DFT results

an unsupported 5-cation-layer (111) slab cleaved from ferroelectric o-ZrO2 (Pca21) (polar c direction, relaxed lateral lattice parameters, as-cut area basis, both faces bare) was studied in one-shot HSE06 on r²SCAN+rVV10 orbitals and geometries (remark: not checked against measurements; the k-mesh can miss a band edge), where its ionization potential of the positively poled surface equals 6.46 eV, its E_vac − E_VBM at the negative polar surface equals 8.03 eV, its electron affinity (positive polarization face) equals 2.39 eV, its electron affinity χ of the negatively poled surface equals 3.96 eV and its theoretical energy gap (counting any surface states) equals 4.1 eV.

an unsupported 6-cation-layer (001) slab cleaved from ferroelectric o-Hf0.5Zr0.5O2 (Pca21) (polar axis c, Hf and Zr in alternate planes, with 1 × (O added as a peroxide) on each face per 26 Å² cell, faces named by its polarization as cut) was studied in r²SCAN+rVV10 (remark: not checked against measurements; the film left that phase as it relaxed, and what it became depends on the search; the k-mesh can miss a band edge), where its ionization potential of the positively poled surface equals 7.02 eV, its E_vac − E_VBM at the negative polar surface equals 7.02 eV, its electron affinity (positive polarization face) equals 3.14 eV, its electron affinity χ of the negatively poled surface equals 3.14 eV and its theoretical energy gap (counting any surface states) equals 3.9 eV.

Within r²SCAN+rVV10, a t-HfO2 (101) slab in vacuum (P42/nmc, 6 cation layers) (planes indexed in a 3.6 Å × 3.6 Å × 5.2 Å cell, no surface passivation, 2 substitutional Sm (Hf site, 2nd cation layer) and 1 vacant O site per 45 Å² cell) (remark: not checked against measurements; the doped film is only metastable; the k-mesh can miss a band edge; 4f levels left out) is found to have an ionisation energy I for the face near the dopant sites of 5.85 eV, an energy from the valence band maximum to the vacuum level at the far face of 7.15 eV, an electron affinity Eea of the film face nearer the dopant atoms of 1.93 eV, an electron affinity (E_vac − EC), far face of 3.24 eV and a theoretical energy gap (counting any surface states) of 3.9 eV.

a freestanding anatase-phase (I41/amd) TiO2 nanosheet with (001) faces and 6 cation layers (2×2 slab model with a 57 Å² cross section, 3 HF added to each of its two faces) was studied in one-shot HSE06 on r²SCAN+rVV10 orbitals and geometries (remark: this method missed its lab check; sensitive to the arrangement of H; the k-mesh can miss a band edge), where its E_vac − E_VBM(bulk) averaged over both surfaces equals 8.50 eV.

Within r²SCAN+rVV10, a t-Hf0.5Zr0.5O2 (101) slab in vacuum (P42/nmc, 6 cation layers) (indexed on a 3.6 × 3.6 × 5.2 Å cell, Hf and Zr in alternate planes, bare, doped with 1 Si for Hf per 45 Å² cell, dopants in the second cation layer) (remark: not checked against measurements; the k-mesh can miss a band edge) is found to have an ionisation energy I for the face near the dopant sites of 7.30 eV, an energy from the valence band maximum to the vacuum level at the far face of 7.15 eV, an electron affinity Eea of the film face nearer the dopant atoms of 2.97 eV, an electron affinity (E_vac − EC), far face of 2.82 eV and a theoretical energy gap (counting any surface states) of 4.3 eV.

a free-standing (100) slab of cubic (Fm-3m) HfO2 with 4 cation layers (clean slab) was studied in r²SCAN+rVV10 (remark: not checked against measurements; the film left that phase as it relaxed, and what it became depends on the search; the k-mesh can miss a band edge), where its ionization energy averaged over both surfaces equals 7.61 eV, its electron affinity referenced to the mean vacuum level of the two surfaces equals 3.33 eV and its theoretical energy gap (counting any surface states) equals 4.3 eV.

an unsupported monoclinic θ-Al2O3(100) film (C2/m, 6 cation layers) (indexed with a = 11.8 Å, b = 2.9 Å, c = 5.6 Å, (2×1) slab, each surface with 2 adsorbed HF per 33 Å²) was studied in r²SCAN+rVV10 (remark: not checked against measurements; sensitive to the arrangement of H; the k-mesh can miss a band edge), where its ionization energy averaged over both surfaces equals 7.13 eV, its electron affinity referenced to the mean vacuum level of the two surfaces equals 1.62 eV and its theoretical energy gap (counting any surface states) equals 5.5 eV.